Computed values

X1-LSO; r²SCAN shifted to the HSE06 gap; zero-frequency electronic refractive index 1.84; ion-clamped dielectric constant 3.40; refractive index at 589 nm 1.86; double refraction at long wavelengths 0.021; optical birefringence at 589 nm 0.022; Vd 61 [observed: Lu2SiO5 (C2/c): refractive index = 1.82]
monoclinic Br₅KNa₄ in No. 12; r²SCAN+rVV10 shifted to the HSE06 gap; zero-frequency electronic refractive index 1.67; ion-clamped dielectric constant 2.81; refractive index at 589 nm 1.70; double refraction at long wavelengths 0.001; optical birefringence at 589 nm 0.002; Vd 37
rhombohedral As₃LiO₁₂Zr₂ in No. 167; r²SCAN shifted to the HSE06 gap; zero-frequency electronic refractive index 1.71; ion-clamped dielectric constant 2.93; refractive index at 589 nm 1.74; double refraction at long wavelengths 0.000; optical birefringence at 589 nm 0.000; Vd 45
LiCuHfSeS2 in Cmcm; r²SCAN shifted to the HSE06 gap; zero-frequency electronic refractive index 2.86; ion-clamped dielectric constant 8.19; refractive index at 589 nm 3.18; double refraction at long wavelengths 0.397; optical birefringence at 589 nm 0.639; E_onset (direct absorption, α = 1/μm) 1.14 eV